First-principles data

DFT (PBEsol) gives the (111) surface of L12 Fe3Pt (Pm-3m) (10.6 Å film) a net spin moment of 2.12 μ_B/atom.